First-principles data

formula	symmetry	system	method	remark	result
InGaZnO4 in the R3m structure with 11.1% V occupancy of the Ga positions (dopant density 1.4×10²¹ cm⁻³)	-	crystal with Ga and Zn in separate layers, periodic array of neutral dopants, at the undoped r2SCAN lattice, site symmetry m	DFT (r2SCAN)	not checked against measurements; another form is close in energy, and other methods may prefer it	net magnetic moment per dopant 1.93 μB; average linear lattice strain if the cell were allowed to relax 0.107 %; stress-free strain along c 0.133 %; relative change in lattice parameter perpendicular to c at zero stress 0.094 %; dopant lattice expansion coefficient β = (Δa/a)/N 0.78 Å^3; theoretical band gap change due to dopant-induced lattice strain alone -0.013 eV
amorphous SiO2 between W(110) electrodes with 1.8 more O per nm²	-	O atom (bonded to 1 Si at 1.60 Å and 1 La at 2.20 Å with an angle of 137°; bonded to the added La; 4.5 Å into the amorphous SiO2 from the electrode's outer plane) at La on Si's site (3.0 Å into the amorphous SiO2 from the electrode's outer plane) in a stack	r2SCAN ΔSCF	atoms' shifts narrowly missed their lab check; one small model of the interface; the stack has a lower, rebuilt form; includes a wider rearrangement of the stack; atoms move off their sites; the oxide's binding energies are probably too high	Fermi-level-referenced O 1s binding energy (calibrated with one measured line) 530.72 eV
the aqueous cleavage of the Zn-O bond of Zn(OH)(H2O)2-OSn(OH)3 (a cluster model of an oxide of In, Ga, Zn or Sn, such as IGZO or ITO) by HF2⁻	-	3 further explicit waters, etchant at 1 mol/L, a path on which the metal first binds the new group	ωB97M-V/C-PCM//B3LYP-D4	this method missed its lab check; the change with temperature is unreliable; the metal has fewer neighbors than in many solids, so may react far more easily than its film; the metal may hold too few waters; ωB97M-V's barriers on metals are below measured ones; forms with a further bridge, which can be much lower, were left out	log10 k (Eyring, per bond, k in s⁻¹, 80 °C, 1 M etchant) 5.9
one scandium atom on an unsupported 1H-WS2 monolayer with two neighbouring sulfur vacancies on the upper side	-	-	RPBE on r2SCAN+rVV10 geometries	the same calculation in r2SCAN+rVV10 missed its lab check	depth of the deepest binding site below the free-atom energy (positive if bound) 4.16 eV; penetration transition-state energy vs. free atom 1.23 eV; ΔE at the most stable site, relative to an adatom on the defect-free sheet -2.98 eV; saddle-point energy for permeation through the sheet, relative to an adatom on the pristine sheet 2.41 eV
single interstitial K atom in a-TiN	-	relaxed from the largest voids, mean over sites	DFT (r2SCAN)	this method missed its lab check; a learned potential made the glass; the glass settled further at some sites; an estimate, as the glass settled further at some sites; single hops understate the barrier to diffusion	E_sol(TS) of the lowest-barrier hop, ref. bulk K 5.05 eV
V/1T-HfSe2 monolayer with one upper-face Se monovacancy (one V atom, no substrate)	-	where it lands from below	r2SCAN+rVV10	this method missed its lab check	height above the mid-plane of the sheet -1.84 Å
a-In–Ga–Zn–O with cation ratio In:Ga:Zn = 2:1:3	-	O atom (bonded to 1 In, 1 Ga and 2 Zn; to 2 In, 1 Ga and 2 Zn without the defect; 3.48 Å from the defect) at interstitial H (charge -1; as H on metal; nearest metals Zn at 1.9 Å, In at 1.9 Å, Zn at 2.1 Å, Zn at 2.2 Å and In at 3.4 Å)	LAK on r2SCAN geometries	such values missed their lab check; a learned potential made the glass; usually not the lowest form at this charge; includes a lasting rearrangement of the glass; the sign means little, as η is near 1	¹⁷O quadrupole coupling C_Q (eQV_zz/h) -1.51 MHz
bare Si0.5Ge0.5(001)-2×1	-	band of the Si-H stretch of SiH bonded to two Ge and Si (one mode per cell) at the reacting site after the step Si2H6(g) → Si2H5* + H* (at the two atoms of one dimer (bare Si and bare Si)), 2.5 nm² cell	DFT-PBEsol	not checked against measurements; the product may have lower forms; rough, from few k-points	I_IR per cell (in-plane, x + y) 12 km/mol
HfO4Zr	Pc	(La_{Hf} + V_{O}) complex, an ordered alloy, in its lowest form at each charge	hybrid DFT (HSE06)	the supercell may bias an open shell's anisotropy; not checked against measurements	formation energy sensitivity to equibiaxial tensile strain in the (001) plane for the defect with charge 0, ∂E_form/∂ε -152 meV/%; strain coefficient of the formation energy for uniaxial stress along [100], tension positive, charge state q = 0 -53 meV/%
amorphous In-Ga-O with In:Ga = 1:2	-	O atom (neighbours Ga at 2.09 Å (which has 5 O), In at 2.15 Å (5 O), In at 2.18 Å (6 O), In at 2.23 Å (6 O); 2.95 Å from the defect) at interstitial H (charge -1; as H on metal; nearest metals In at 1.9 Å, In at 2.0 Å, Ga at 3.2 Å, Ga at 3.2 Å and In at 3.5 Å)	LAK on r2SCAN geometries	such values missed their lab check; a learned potential made the glass; usually not the lowest form at this charge; includes a lasting rearrangement of the glass	¹⁷O quadrupole coupling C_Q (eQV_zz/h) 2.47 MHz; EFG asymmetry parameter η 0.78
C on O's site in a stack of monoclinic HfO2(001) between Ti3AlC(001) electrodes	-	9.2 Å from the electrode's outer plane at interface 1, in the monoclinic HfO2, at a site bonded to 3 Hf, 7.5×10¹³ per cm²	LAK	one site in one model	q at E_F of the electrode -2 e; electron transfer to the electrode from the defect (QTAIM/Bader), number of electrons -0.23; Bader effective charge of the C atom (negative = electrons gained) -2.02 e
polar orthorhombic (Pca21) Hf0.5Zr0.5O2 with Y on 6.25% of the cation sites and Cl on 3.12% of the anion sites	-	stress-free, one quasi-random Hf15Zr15Y2O62Cl2 cell	hybrid DFT (HSE06)	not checked against measurements	theoretical energy gap (counting any defect levels) 5.6 eV
(101)-oriented alpha-cristobalite SiO2 with 4.9 Q3 Si-OH surface sites per nm²	-	band of the bend of CH bonded to two C and Ru (mixed with the skeletal bend at CH bonded to two C and Ru; the 5th highest in wavenumber of 8 such; one mode per cell) at the reacting site after the step Ru(chd)(CO)3 → Ru(chd)(CO)2* + CO (chd = 1,3-cyclohexadiene), 1.6 nm² cell	r2SCAN+rVV10	the product may have lower forms	weight of the assigned motion in the band 45 %
beta-Ga2O3	C2/m	(Ca_{Ga} + V_{O}) complex, in its lowest form at each charge	DD-r2SCAN	not checked against measurements	relaxation volume of the defect with charge +1, electron chemical potential at the VBM 8.8 Å^3; ΔV_rel (q = +1, E_F = E_C) 16.0 Å^3; formation energy shift per percent of tensile biaxial (001) strain, q = +1, at E_F = E_V -104 meV/%; dE_f/dε (uniaxial stress ∥ [100], tensile ε > 0, q = +1, E_F = E_VBM) -29 meV/%
atomic H coadsorbed with a pre-existing F adlayer (15.0 atoms nm⁻²) on Al-terminated Al3Ti(110)	-	1.4 nm² cell	rev-vdW-DF2	this method missed its lab check on clean surfaces; the surface itself rearranges; the layer has a lower arrangement that the search missed; may include a further rebuilding of the surface	E_form (ref. H2(g)) -0.47 eV; change in adsorption energy relative to the clean surface (positive = weaker binding) -0.32 eV
4H-SiC (P63mc) with Be on 2.78% of the Si sites (1.3×10²¹ cm⁻³)	-	periodic array of neutral dopants, site beside 4 C (hexagonal), at the undoped r2SCAN lattice, site symmetry 3m, no spin-orbit coupling	TASK on r2SCAN geometries	the same calculation in HSE06 missed its lab check; another form is close in energy, and other methods may prefer it	theoretical doping-induced band gap change between the host-like band edges -0.166 eV
one added water molecule (whole or as two hydroxyls) in amorphous Ga-Zn oxide (Ga:Zn = 1:1)	-	mean over sites beside voids	HISS	a learned potential made the glass; not checked against measurements, and a related check on crystals missed	total energy of the two-hydroxyl configuration minus that of the molecular configuration -0.41 eV
CdS	F-43m	in tension along [100], other stresses relaxed	DFT (r2SCAN)	past the first instability in r2SCAN	σ_true (tension, ε = 40%) 21.5 GPa; σ_true (tension, ε = 42.5%) 22.5 GPa; σ_true (tension, ε = 45%) 23.4 GPa; σ_true (tension, ε = 47.5%) 23.9 GPa; σ_true (tension, ε = 50%) 24.3 GPa; σ_true (tension, ε = 52.5%) 24.3 GPa
NiAl(001)/PbZr0.5Ti0.5O3(001)/NiAl(001) capacitor (P4mm film, Ni-terminated electrodes) under short-circuit boundary conditions	-	16 cation planes thick, ending in (Zr,Ti)O2 below and PbO above, ordered alloy, CsCl-type NiAl strained to fit the film, abrupt single-domain model	r2SCAN+rVV10	not checked against measurements	energy difference between polarization states (up minus down) -0.70 J/m²
amorphous In-Zn oxide (In:Zn = 1:1)	-	Zn atom (bonded to 4 O; 2.96 Å from the defect) at interstitial H (charge -1; as a hydroxyl; nearest metals Zn at 2.6 Å, Zn at 2.6 Å, In at 2.7 Å, In at 2.7 Å and Zn at 3.0 Å)	DFT (r2SCAN)	not checked against measurements; a learned potential made the glass; it may ionize in a larger cell; metals trap two of the electrons, and in HSE06 such forms are almost never as stable as charge +1; includes a lasting rearrangement of the glass; without the cell's charged background, about 0.2 eV higher per unit of positive charge; with the core hole its sign may differ	Zn 1s binding energy shift in the initial-state approximation, relative to the Zn mean in the pristine film -0.25 eV; Zn 1s binding energy shift without final-state effects, relative to the same atom in the absence of the defect 0.12 eV
hexafluorobutadiene adsorbed on fluorinated rutile TiO2(110), with 5.2 terminal F and 5.2 bridging F per nm²	-	coverage 0.87 per nm², intact	r2SCAN+rVV10	not checked against measurements; the gap nearly closes, so it's sensitive to the cell and method; depends on the slab's thickness; the surface is metastable, as it has a lower form	binding energy to the surface (negative if bound) -0.55 eV
bare (0001) surface of α-Al2O3	-	ordered monolayer of the thiol C7H8S (R-SH → RS* + H*, R = benzyl, H* on a surface anion), 3.41 molecules per nm², 2 per cell	optB88-vdW on rev-vdW-DF2 geometries	this kind of calculation missed its lab check; such changes were mostly too negative	change in work function after coating, taken as the vacuum-level step with band bending neglected -0.09 eV
N-Si2 dangling bond near the polar GaN/Si3N4 interfaces	-	2.7 Å into the amorphous Si3N4 from interface 1, the Ga face, (0001), of GaN against Si3N4, total charge 0, reaction: N• + H2 → N-H + H	r2SCAN+rVV10	one path at one site in one model; not checked against measurements	E(separated products) − E(separated reactants) 0.00 eV
N on O's site near the interface of amorphous SiO2 on amorphous InGaZnO4	-	1.3 Å into the amorphous SiO2 from interface 1, at a site bonded to 2 Si + 1 Zn	DFT (r2SCAN)	one site in one model; one charge is only metastable; the same calculation in HSE06 missed its lab check	trap energy E_T − E_V for the +1/0 transition, with respect to the a-InGaZnO4 valence band -0.08 eV
hexagonal CW	P-6m2	interstitial O (O_{i}) diffusion, in the fastest direction, nearly isotropic, under 1 bar each of H2O and H2, as if the solution stayed dilute and no compound formed	r2SCAN+rVV10 + harmonic transition-state theory on rescaled r2SCAN geometries and vibrations	not checked against measurements; a lower path may have been missed	log10 permeability in atoms/(m·s) at 100 °C -75.7; log10 permeability in atoms/(m·s) at 400 °C -32.7; log10 permeability in atoms/(m·s) at 800 °C -12.6
adsorbate-free wurtzite-type ZnO(10-10)	-	Ga atom (in C2H6Ga; bonded to 2 C, and to 2 O of the surface) of the adsorbed product of the step GaMe3 → GaMe2* + Me*, coverage 0.75 per nm²	r2SCAN ΔSCF on r2SCAN+rVV10 geometries	not checked against measurements; the product may have lower forms	Ga 2p3/2 binding energy minus that of Ga bonded to 3 C in gaseous trimethylgallium -0.85 eV; initial-state component of the Ga 2p3/2 core-level shift (CLS) with respect to Ga bonded to 3 C in the free GaMe3 molecule 0.39 eV; final-state (screening) contribution to the Ga 2p3/2 core-level shift relative to Ga bonded to 3 C in gaseous GaMe3 -1.24 eV
fluorine ingress at the (111) face of iridium	-	1.7 F atoms/nm², from its most stable site on the surface to that 2.15 to 4.3 Å deep	r2SCAN+rVV10 on rescaled rev-vdW-DF2 geometries	not checked against measurements; the saddle leads to a state with a displaced host atom	overall energy barrier without zero-point correction 6.84 eV
bare tetragonal SrTiO3(001), TiO2-ended	-	ordered monolayer of the thiol C8H18S (R-SH → RS* + H*, R = octyl, H* on a surface anion)	rev-vdW-DF2	not checked against measurements; a small difference, which magnifies errors; at one density or more, protons moved, so the layer isn't quite the equation's product	reaction energy per additional molecule as coverage goes from 3.30 to 4.95 nm⁻² (negative if favourable) -1.7 eV
Nb_Hf-doped HfS2 (P-3m1) at 11.1% site fraction, 1.7×10²¹ Nb/cm³	-	bulk layered crystal, periodic array of neutral dopants, at the undoped r2SCAN+rVV10 lattice, no spin-orbit coupling	TASK on r2SCAN+rVV10 geometries	not checked against measurements; its carriers are neither clearly free nor bound	energy shift of the top of the valence band on doping, with the cores of the host atoms lined up -0.010 eV; spectral weight retained by the valence band edge 100 %; Nb-projected weight of the valence-band edge 0.1 %; minority-spin VBM minus majority-spin VBM -0.009 eV
cubic CaF2	-	Ir_{Ca}	DD-RSH-CAM	this charge state isn't settled	closest iridium–fluorine distance, charge state -1 2.03 Å; off-center distance of the Ir dopant, charge state -1 1.29 Å; closest iridium–fluorine distance, charge state -2 2.05 Å; off-center distance of the Ir dopant, charge state -2 1.28 Å; closest iridium–fluorine distance, charge state -3 2.05 Å; off-center distance of the Ir dopant, charge state -3 1.29 Å
ZnInGaO4	R3m	Si on O's site, ordered model, (1 Zn + 3 In)-coordinated O site, charge +4, Si relaxed off the site, like an interstitial beside a vacancy, no free-carrier scattering, 1e20 defects/cm³	r2SCAN + T-matrix and Boltzmann transport	this method missed its lab check on dopants that give free carriers; the defect's scattering is probably a little low; the real, disordered material conducts heat much less well; rough, as an atom is too loosely held to be harmonic	mean phonon relaxation rate due to defect scattering at 0.5 THz 0.55 ns⁻¹; mean phonon relaxation rate due to defect scattering at 1 THz 20 ns⁻¹; mean phonon relaxation rate due to defect scattering at 1.5 THz 140 ns⁻¹; mean phonon relaxation rate due to defect scattering at 2 THz 250 ns⁻¹; mean phonon relaxation rate due to defect scattering at 3 THz 140 ns⁻¹; mean phonon relaxation rate due to defect scattering at 4 THz 180 ns⁻¹
bond-breaking step NH3* → NH2* + hydrogen adatom on molybdenum (110) with a preadsorbed CH2CHCHCH2 density of 1.8 nm⁻²	-	1.12 nm² cell	r2SCAN+rVV10//rev-vdW-DF2	not checked against measurements; the layer has a lower arrangement that the search missed	energy of reaction with all species adsorbed separately -1.28 eV